Calculated properties

Within DFT-HSE06, Sc on Hf's site next to Y on Hf's site in HfZrO4 (Pc) (polar orthorhombic phase, Hf and Zr in alternate (001) planes, charge -1, spin 1/2, about C1 symmetry, nucleus: Hf with 7 O at 2.08 to 2.23 Å, 3.58 Å from the atom with the most spin) (remark: this charge is never the stable one) is found to have a Voronoi spin population of the atom of -0.005 electrons and a Nd↑ − Nd↓ in the atom's PAW sphere of -0.005 electrons.
Within PBEsol on HSE06 geometries, Ba on Hf's site next to interstitial F in monoclinic HfO2 (P21/c) (charge 0, spin 1/2, about C1 symmetry, nucleus: Hf with 7 O at 2.05 to 2.19 Å, 2.08 Å from the atom with the most spin) (remark: a lower, rearranged state exists) is found to have a Voronoi spin population of the atom of -0.012 electrons.
Within DD-PBE0 on HSE06 geometries, Mn at a substitutional site in diamond-cubic germanium (at the measured lattice, charge -2, spin 5/2, about Td symmetry, nucleus: Mn with 4 Ge at 2.45 to 2.46 Å, part of the defect and with the most spin) is found to have a Voronoi spin population of the atom of 4.333 electrons.
A Mg interstitial in diamond cubic elemental silicon (Fd-3m, no. 227) (charge +1, spin 1/2, about Td symmetry, nucleus: Si with 4 Si at 2.34 to 2.35 Å, 4.84 Å from the atom with the most spin, mean of 4 alike) was studied in DD-PBE0 on HSE06 geometries (remark: probably depends on the cell's size; sensitive to the k-mesh), where its Voronoi spin population of the atom equals 0.026 electrons.
A Re-for-Si substitution in α-quartz silicon(IV) oxide (charge +1, spin 1, about C2 symmetry, nucleus: Re with 4 O at 1.82 to 1.83 Å, part of the defect and with the most spin) was studied in DD-PBE0 on HSE06 geometries, where its Voronoi spin population of the atom equals 1.404 electrons.
Within DFT-HSE06, a W-for-Si substitution in 3C-carborundum (F-43m, no. 216) (3C polytype, charge 0, spin 1, about Td symmetry, nucleus: Si with 4 C at 1.88 to 1.89 Å, 6.18 Å from the atom with the most spin, mean of 12 alike) is found to have a Voronoi spin population of the atom of 0.002 electrons.
A Zn-for-Ga substitution neighboring a Cd-for-Ga substitution in wurtzite gallium mononitride (charge -1, spin 1/2, about C1 symmetry, nucleus: N with 3 Ga at 1.92 to 1.93 Å and 1 Zn at 2.02 Å, 3.07 Å from the atom with the most spin) was studied in r2SCAN on HSE06 geometries, where its Voronoi spin population of the atom equals 0.127 electrons.
A Li-for-Al substitution in wurtzite aluminium nitride (P6_3mc, no. 186) (charge 0, spin 1, about Cs symmetry, nucleus: Al with 4 N at 1.87 to 1.89 Å, 1.89 Å from the atom with the most spin, mean of 2 alike) was studied in PBEsol on HSE06 geometries, where its Voronoi spin population of the atom equals 0.000 electrons.
A Pt-for-In substitution in zincblende indium monophosphide (charge +1, spin 1, about Cs symmetry, nucleus: Pt with 4 P at 2.32 to 2.36 Å, part of the defect and with the most spin) was studied in PBEsol on HSE06 geometries (remark: the ground state is unsure), where its Voronoi spin population of the atom equals 0.483 electrons.
Within PBEsol on HSE06 geometries, an In-for-Sn substitution in rutile tin(IV) oxide (charge +1, spin 1, about C2v symmetry, nucleus: Sn with 6 O at 2.01 to 2.18 Å, 2.18 Å from the atom with the most spin, mean of 2 alike) (remark: not a gapped ground state in this method) is found to have a Voronoi spin population of the atom of -0.006 electrons.
Within DD-PBE0 on HSE06 geometries, a P-site vacancy neighboring a Te-for-P substitution in 3C-gallium monophosphide (charge +1, spin 1/2, about C1 symmetry, nucleus: Te with 4 Ga at 2.62 to 2.89 Å, part of the defect, 4.24 Å from the atom with the most spin) (remark: this charge is never the stable one) is found to have a Voronoi spin population of the atom of 0.012 electrons.
A Si-for-Al substitution neighboring a C-for-Al substitution in corundum (aluminum(III) oxide) (charge -1, spin 1/2, about C1 symmetry, nucleus: Si with 3 O at 1.61 to 1.63 Å and 1 C at 1.79 Å, part of the defect, 1.79 Å from the atom with the most spin) was studied in DD-PBE0 on HSE06 geometries, where its Voronoi spin population of the atom equals 0.005 electrons.
Within DFT-HSE06, a Nb-for-Zr substitution neighboring a Ge-for-Zr substitution in monoclinic zirconium(IV) oxide (charge 0, spin 1/2, about C1 symmetry, nucleus: Zr with 7 O at 2.05 to 2.28 Å, 3.65 Å from the atom with the most spin) (remark: this charge is never the stable one) is found to have a Voronoi spin population of the atom of 0.011 electrons, a s-orbital spin population in the atom's PAW sphere of 0.002 electrons, a PAW-sphere p spin population of the atom of 0.001 electrons and a Nd↑ − Nd↓ in the atom's PAW sphere of 0.009 electrons.
A Hf-for-La substitution neighboring a F-for-O substitution in hexagonal lanthanum sesquioxide (P-3m1, no. 164) (charge -1, spin 1/2, on the O site with 6 La at a mean 2.73 Å, about C1 symmetry, nucleus: La with 7 O at 2.30 to 2.90 Å, 3.7 Å from the atom with the most spin) was studied in DFT-HSE06 (remark: the cell is far too small for this state), where its Voronoi spin population of the atom equals 0.093 electrons, its s-orbital spin population in the atom's PAW sphere equals 0.001 electrons, its PAW-sphere p spin population of the atom equals 0.004 electrons, its Nd↑ − Nd↓ in the atom's PAW sphere equals 0.037 electrons and its f-electron spin density integrated over the atomic PAW sphere equals 0.008 electrons.
A Tc-for-Ti substitution in tetragonal strontium titanium trioxide (charge +2, spin 1/2, about C1 symmetry, nucleus: O with 1 Tc at 1.87 Å, 1 Ti at 2.13 Å and 2 Sr at 2.73 to 2.75 Å, 1.87 Å from the atom with the most spin) was studied in r2SCAN on HSE06 geometries (remark: some of the distortion may be the host's own), where its Voronoi spin population of the atom equals 0.100 electrons.
An O-site vacancy neighboring an Y-for-Zr substitution in zircon (ZrSiO4) (charge 0, spin 1/2, about Cs symmetry, nucleus: O with 1 Si at 1.63 Å and 2 Zr at 2.13 to 2.32 Å, 3.31 Å from the atom with the most spin, mean of 2 alike) was studied in r2SCAN on HSE06 geometries (remark: this charge is never the stable one), where its Voronoi spin population of the atom equals 0.019 electrons.